aqueous [MoO2(C3H5O3)(OH)(H2O)], octahedral, singlet, ligand bound by 1 alcohol O and 1 carboxyl O, protonated at carboxyl O; ligand, in any protonation state: L-lactate / B3LYP-D4/C-PCM with 12 explicit outer waters / mean bond length from Mo to the ligand's alcohol O: 1.942 Å / mean molybdenum–carboxyl oxygen bond length: 2.279 Å / mean bond length ⟨Mo–O_oxo⟩: 1.715 Å / mean Mo–O(hydroxo) distance: 1.922 Å / d_avg(Mo–OH₂): 2.375 Å / count of donated hydrogen bonds to outer-sphere water: 4
aqueous [MoO3(C2H4O2)(H2O)]²⁻, octahedral, singlet, ligand bound by 2 alcohol O; ligand, in any protonation state: ethylene glycol / B3LYP-D4/C-PCM with 12 explicit outer waters / mean bond length from Mo to the ligand's alcohol O: 2.117 Å / mean bond length ⟨Mo–O_oxo⟩: 1.757 Å / d_avg(Mo–OH₂): 2.562 Å / count of donated hydrogen bonds to outer-sphere water: 2 / number of HOH···solute hydrogen bonds from the outer waters: 8
[MoO₂(C₄H₄O₆)(OH)(H₂O)]- in aqueous media, octahedral, singlet, ligand bound by 1 alcohol O and 1 carboxyl O, protonated at alcohol O and carboxyl O; ligand, in any protonation state: L-tartrate / B3LYP-D4/C-PCM with 12 explicit outer waters / mean bond length from Mo to the ligand's alcohol O: 1.971 Å / mean molybdenum–carboxyl oxygen bond length: 2.244 Å / mean bond length ⟨Mo–O_oxo⟩: 1.714 Å / mean Mo–O(hydroxo) distance: 1.918 Å / d_avg(Mo–OH₂): 2.396 Å / count of donated hydrogen bonds to outer-sphere water: 2